First-principles data

Pt at the Ti position in rutile TiO2 (space group P42/mnm) (charge -1, spin 1/2, about D2h symmetry, nucleus: Ti with 6 O at 1.91 to 2.01 Å, 2.95 Å from the atom with the most spin, mean of 2 alike) was studied in PBEsol on HSE06 geometries (remark: hardly checked against measurements for such a metal; much of the isotropic part may be the PAW potential's error; the orbital term is left out, and may be large), where its isotropic ⁴⁷Ti hyperfine coupling a equals 0.83 MHz.